amorphous phase of InGaZnO<sub>4</sub> (270 K/ps quench), Zn atom (bonded to 4 O; 3.59 Å from the defect) at an O vacancy holding two H (charge +2; as one H on metal and a hydroxyl; the missing O was bonded to 2 In and 1 Ga; nearest metals Ga at 1.8 Å, In at 2.4 Å, Zn at 2.9 Å, In at 3.0 Å and In at 3.7 Å) by HSE06 on r²SCAN geometries (remark: such values missed their lab check; a learned potential made the glass) → ⁶⁷Zn quadrupole coupling C_Q (eQV_zz/h) 24.1 MHz
intermediate formed en route to VH(BH<sub>2</sub>O)Cl<sub>3</sub> in the gas-phase addition reaction between VOCl<sub>3</sub> and BH<sub>3</sub>, singlet, with both the old and the new bonds by r²SCAN-D4//ωB97X-D3(BJ) (remark: not checked against measurements) → H − H(separated reactants) at 298 K -52.7 kJ/mol
gas-phase dissociation HfCp2F2 → HfCpF2 + Cp by PBE0-D3(BJ)//ωB97X-D3(BJ) (remark: not checked against measurements) → ΔE<sub>diss</sub>(0 K) 3.87 eV
Cu (Fm-3m), cleavage through a sheet of La on Cu sites in the (111) plane, 4.52 La per nm² or 1 per 4 primitive cells of the plane, neutral cell, cut between atomic planes 2.06 Å apart by r²SCAN+rVV10 on r²SCAN geometries (remark: not checked against measurements; the guests by themselves already part the crystal) → relaxed W<sub>sep</sub> (total for the two surfaces) 1.859 J m-2
HF<sub>2</sub>⁻-induced Si–Si bond breaking in water at SiF-Si underneath the dimer of the H-passivated Si9 cage mimicking Si(100), 3 further explicit waters, etchant at 1 mol/L, associative path by PBE0-D3(BJ)/SMD//B3LYP-D4 (remark: this method missed its lab check; in ωB97M-V/SMD it lies below a neighboring minimum, so is no barrier from that side) → fourth transition-state free energy with respect to infinitely separated reactants (2 hydrogen transfers, 25 °C) 60.1 kJ/mol
TiCl<sub>4</sub>/bixbyite-In<sub>2</sub>O<sub>3</sub>(111) (clean surface), coverage 0.56 per nm², intact by RPA+rSE@PBEsol//r²SCAN+rVV10 (remark: not checked against measurements; partly dissociated, with a bond stretched by over 18%; at best metastable, as a reacted form is lower in r2SCAN+rVV10; a bond of the surface opens) → E<sub>ads</sub> (negative for stable adsorption) -2.28 eV
cyclo-C(CH<sub>2</sub>CH<sub>3</sub>)(O)CHCHCHCH_ads at the Ir(211) surface by rev-vdW-DF2 → nearest surface Ir distance from adsorbate O 1.99 Å, nearest surface Ir distance from adsorbate C 2.13 Å, max. C-C bond length (adsorbate) 1.54 Å, C–O bond length in the adsorbate 1.42 Å
α-cristobalite SiO2(101) with 4.9 single silanols per nm², ordered monolayer of the silanetriol C12H28O3Si (O-H* + R-Si(OH)3 → O-Si(OH)2R* + H2O, R = dodecyl), 2.45 molecules per nm², 1 per cell by rev-vdW-DF2 (remark: the silanes aren't cross-linked) → number of gauche dihedrals in the tail chains 0 per cell, average number of bonds to the surface 1 per molecule, length of the bond between the molecule's silicon atom and the surface oxygen atom 1.69 Å
cubic hafnium carbide (Fm-3m), H at a vacancy trap on the Hf sublattice by RPBE on rescaled r²SCAN geometries (remark: not checked against measurements; the lone vacancy reconstructs, with host C displaced off the lattice sites) → log₁₀ c<sub>v</sub> for 50% H trapping at 100 °C (c<sub>v</sub> in vacancies per host atom) -27.2, log₁₀ c<sub>v</sub> for 50% H trapping at 400 °C (c<sub>v</sub> in vacancies per host atom) -15.0, log₁₀ c<sub>v</sub> for 50% H trapping at 800 °C (c<sub>v</sub> in vacancies per host atom) -9.4
gaseous Ta(NEt2)3⁻, doublet, anion of: tris(diethylamido)tantalum by PBE0-D3(BJ)//ωB97X-D3(BJ) (remark: more diffuse functions might bind the anion more; the ion is at best metastable) → electronic energy of the quartet relative to the doublet 0.20 eV
the gas-phase reaction V(NtBu)(NEt2)3 → V(NtBu)(NEt2)2 + NEt2 by a collision-limit estimate on PBE0-D3(BJ) (remark: not checked against measurements) → log10 k<sub>∞</sub> (s⁻¹), upper bound, 200 °C -7.5, log10 k<sub>∞</sub> (s⁻¹), upper bound, 300 °C -2.5, log10 k<sub>∞</sub> (s⁻¹), upper bound, 400 °C 1.1
β-Si<sub>3</sub>N<sub>4</sub> (0001) facet functionalized with NH<sub>2</sub> at 6.0/nm² and NH at 6.0/nm², Al atom (bonded to H and 2 C, and to N of the surface) of intact adsorbed AlHMe2, coverage 0.67 per nm² by r²SCAN+rVV10 → aluminum–hydrogen bond length 1.63 Å, aluminum–carbon bond length 1.98 Å, distance from adsorbate Al to the bonded surface N atom 2.01 Å, vertical position with respect to the top non-H surface atom prior to adsorption 1.8 Å
amorphous In-Ga mixed oxide with a molar In-to-Ga ratio of 3:1, Ga atom (bonded to 4 O at 1.81 to 1.91 Å) (the higher in coupling of 2 such), defect-free, quenched sample 2 by r²SCAN with semicore states (remark: such values missed their lab check; a learned potential made the glass) → ⁷¹Ga QCC (C_Q) 21.8 MHz
amorphous In-Ga-Zn-O (In:Ga:Zn = 2:1:1), O atom (bonded to 2 In and 1 Zn; 3.59 Å from the defect) at interstitial H (charge +1; as a hydroxyl; nearest metals Zn at 2.3 Å, Ga at 2.4 Å, Zn at 2.9 Å, Zn at 3.0 Å and In at 3.0 Å) by LAK on r²SCAN geometries (remark: such values missed their lab check; a learned potential made the glass; the structure isn't a minimum in HSE06) → ¹⁷O quadrupolar coupling constant C_Q 3.35 MHz
fragmentation of adsorbed Si<sub>3</sub>H<sub>8</sub> into SiH<sub>3</sub>SiH<sub>2</sub> and SiH<sub>3</sub> adspecies on Si-terminated TiSi<sub>2</sub>(111), Strukturbericht C54 by rev-vdW-DF2 (remark: an earlier saddle may be higher; it probably has a faster way to split) → d(Si–Si) at the saddle point for the bond being cleaved 3.38 Å, magnitude of the imaginary frequency at the transition state in the rigid-slab approximation 131 cm^-1, transition-state net Bader charge of the adsorbate -0.42 e, ZPVE correction to the forward barrier height 0.01 eV
amorphous In-Ga-Zn-O (In:Ga:Zn = 1:2:1), O atom (of a hydroxyl; neighbours Ga at 1.92 Å (which has 4 O), Ga at 1.99 Å (5 O); H at 0.981 Å; 0.98 Å from the defect) at interstitial H (charge +1; as a hydroxyl; nearest metals Ga at 2.4 Å, Ga at 2.4 Å, Ga at 2.7 Å, Ga at 2.8 Å and Ga at 3.2 Å), 1 eV broadening, energy scale calibrated to ZnO's measured peak by r²SCAN with a full core hole (remark: such values missed their lab check; a learned potential made the glass; includes a lasting rearrangement of the glass) → O K-edge onset energy (σ = 0.25 Mb) 534.15 eV, normalized first moment of the O K-edge XAS spectrum over 528–548 eV 539.72 eV, O K-edge XAS peak position (1st of 2 peaks) 537.0 eV, energy of the 2nd of 2 peaks in the O K-edge XANES 539.2 eV